Calculated properties

monoclinic Pt3Si | r²SCAN+SOC | density of states within about 0.2 eV of the Fermi level 0.177 states/eV per atom
Sr3CaAg8 (space group C2) | r²SCAN | mean distance from Ca to its 16 nearest neighbours 3.530 Å | mean distance from Sr to its 16 nearest neighbours 3.549 Å
NpAl4 (space group Imma), (100) surface plane, film 8.8 angstroms in thickness | SOGGA (remark: not the ground state) | largest spin moment on one atom 3.895 μB
HfVO4, (001)-oriented film, t_film ≈ 10 Å, surface ∥ parent {110}_tet | HSE | ionization energy 8.97 eV
orthorhombic LaTiO3, (100) surface plane, film 8.4 angstroms in thickness | r²SCAN+D3(BJ)-ATM | work function 2.73 eV
NiAl6 (space group R-3), (0001) surface, 11.2 Å film | HSE | theoretical band gap 0.00 eV
WIr, (110) film, about 8 Å thick, with Al for the outermost Ir | r²SCAN | density of states within about 0.2 eV of the Fermi level 0.670 states/eV per atom
HfZrSSe3 (space group Cm), two-dimensional (2D) nanosheet, 1L nanosheet | HSE06+D3 | electron affinity 4.95 eV